According to DFT (r2SCAN), Ti₄N₃ (No. 12) has an absorptive part of the interband relative permittivity at 3 eV of 10 and an absorptive part of the interband relative permittivity at 5 eV of 8.1. At the r²SCAN+rVV10 level, Nb₃Te₄ (No. 176) shows an absorptive part of the interband relative permittivity at 0.5 eV of 8.1, an absorptive part of the interband relative permittivity at 0.75 eV of 4.4, an absorptive part of the interband relative permittivity at 1 eV of 7.0, an absorptive part of the interband relative permittivity at 1.25 eV of 12, an absorptive part of the interband relative permittivity at 1.5 eV of 12 and an absorptive part of the interband relative permittivity at 2 eV of 18. At the DFT (r2SCAN) level, ordered Sr₀.₅Ca₀.₅Al (No. 63) shows an absorptive part of the interband relative permittivity at 3 eV of 5.3 and an absorptive part of the interband relative permittivity at 5 eV of 4.3. At the DFT (r2SCAN) level, Mn₂ZnC (No. 194) shows an absorptive part of the interband relative permittivity at 0.5 eV of 60, an absorptive part of the interband relative permittivity at 0.75 eV of 47, an absorptive part of the interband relative permittivity at 1 eV of 35, an absorptive part of the interband relative permittivity at 1.25 eV of 32, an absorptive part of the interband relative permittivity at 1.5 eV of 23 and an absorptive part of the interband relative permittivity at 2 eV of 19.